First-principles data

* MgCN2 (space group C2/m): PBEsol shear modulus (Hill average) 25.62 GPa, Young's modulus (Hill average) 71.03 GPa, Poisson's ratio (Hill average) 0.386, longitudinal speed of sound in a polycrystal 7.480 km/s, transverse speed of sound in a polycrystal 3.222 km/s, elastic Debye temperature 490.0 K
* tetragonal Rb2HCl (space group P4/mmm): PET-OMAD-S (machine-learned potential) shear modulus (Hill average) 8.95 GPa, Young's modulus (Hill average) 22.15 GPa, highest zone-centre vibration of the computed cell 457.7 cm⁻¹, energy of mixing from RbCl and RbH in the Fm-3m structure 18.59 meV/atom, Poisson's ratio (Hill average) 0.237, longitudinal speed of sound in a polycrystal 3.120 km/s
* CdRh2Al (space group Fm-3m): PET-OMAD-S (machine-learned potential) shear modulus (Hill average) 67.88 GPa, Young's modulus (Hill average) 181.1 GPa, elastic constant C11 249.8 GPa, elastic constant C12 147.4 GPa, elastic constant C44 81.99 GPa, Poisson's ratio (Hill average) 0.334
* Cd2ZnSeTe2 (space group Cmc21): PET-MAD-S 1.6 (machine-learned potential) shear modulus (Hill average) 16.75 GPa, Young's modulus (Hill average) 44.54 GPa, Poisson's ratio (Hill average) 0.330, longitudinal speed of sound in a polycrystal 3.416 km/s, transverse speed of sound in a polycrystal 1.721 km/s, elastic Debye temperature 183.8 K
* monoclinic K2ScInO4 (space group P2/m): MACE-MPA-0+D3(BJ) (machine-learned potential) shear modulus (Hill average) 55.60 GPa, Young's modulus (Hill average) 140.2 GPa, Poisson's ratio (Hill average) 0.261, longitudinal speed of sound in a polycrystal 6.248 km/s, transverse speed of sound in a polycrystal 3.553 km/s, elastic Debye temperature 485.2 K
* orthorhombic Y2Ir2Ag (space group Immm): PET-OMat-S (machine-learned potential) shear modulus (Hill average) 30.27 GPa, Young's modulus (Hill average) 83.31 GPa, Poisson's ratio (Hill average) 0.376, longitudinal speed of sound in a polycrystal 3.793 km/s, transverse speed of sound in a polycrystal 1.691 km/s, elastic Debye temperature 205.8 K
* Sb3GaN4 (space group P3m1): MACE-MPA-0 (machine-learned potential) shear modulus (Hill average) 14.55 GPa, Young's modulus (Hill average) 41.36 GPa, elastic constant C11 139.4 GPa, elastic constant C12 126.1 GPa, elastic constant C13 58.02 GPa, elastic constant C33 91.72 GPa
* cubic SrHg3F8 (space group Pm-3m): PBEsol shear modulus (Hill average) 15.98 GPa, Young's modulus (Hill average) 45.38 GPa, highest zone-centre vibration of the computed cell 357.2 cm⁻¹, Poisson's ratio (Hill average) 0.420, longitudinal speed of sound in a polycrystal 3.815 km/s, transverse speed of sound in a polycrystal 1.419 km/s
* triclinic ordered In0.5Ga0.25Al0.25Sb0.5As0.5 (space group P1): PBEsol shear modulus (Hill average) 28.63 GPa, Young's modulus (Hill average) 73.09 GPa, highest zone-centre vibration of the computed cell 336.8 cm⁻¹, energy of mixing from In2GaAlAs4 and In2GaAlSb4 in the I-4 structure 11.63 meV/atom, Poisson's ratio (Hill average) 0.276, Vickers hardness (empirical estimate) 4.323 GPa
* hexagonal Ti4InGeN2 (space group P-6m2): PET-OMat-S (machine-learned potential) shear modulus (Hill average) 82.96 GPa, Young's modulus (Hill average) 208.8 GPa, elastic constant C11 237.3 GPa, elastic constant C12 77.79 GPa, elastic constant C13 107.8 GPa, elastic constant C33 235.2 GPa
* NaZnP (space group P-6m2): PET-OMAD-S (machine-learned potential) shear modulus (Hill average) 23.83 GPa, Young's modulus (Hill average) 60.51 GPa, elastic constant C11 146.0 GPa, elastic constant C12 51.39 GPa, elastic constant C13 6.92 GPa, elastic constant C33 47.91 GPa
* rocksaline MgMoN2, at 6 GPa: PET-OMAD-S (machine-learned potential) shear modulus (Hill average) 213.3 GPa, Young's modulus (Hill average) 510.9 GPa, elastic constant C11 592.6 GPa, elastic constant C12 168.4 GPa, elastic constant C13 107.9 GPa, elastic constant C33 582.3 GPa
* P8SeS3 (space group Cm): rVV10 shear modulus (Hill average) 23.20 GPa, Young's modulus (Hill average) 54.86 GPa, highest zone-centre vibration of the computed cell 455.1 cm⁻¹, energy of mixing from P2Se and P2S in the P21/m structure -0.076 meV/atom, Poisson's ratio (Hill average) 0.182
* tetragonal AlB4N5 (space group I-4m2): PET-MAD-S 1.6 (machine-learned potential) shear modulus (Hill average) 273.6 GPa, Young's modulus (Hill average) 637.2 GPa, elastic constant C11 748.4 GPa, elastic constant C12 17.84 GPa, elastic constant C13 167.5 GPa, elastic constant C33 651.0 GPa
* monoclinic WSnPtS6 (space group Cm): rVV10 shear modulus (Hill average) 21.58 GPa, Young's modulus (Hill average) 54.03 GPa, Poisson's ratio (Hill average) 0.252
* trigonal Sr2CdO3 (space group P-3m1): PET-OMAD-S (machine-learned potential) shear modulus (Hill average) 46.56 GPa, Young's modulus (Hill average) 122.1 GPa, elastic constant C11 176.1 GPa, elastic constant C12 87.39 GPa, elastic constant C13 68.14 GPa, elastic constant C33 173.0 GPa